With r²SCAN, we obtain for Au₃Sn₂ [Fdd2, no. 43] a calculated energy band gap of 0.00 eV.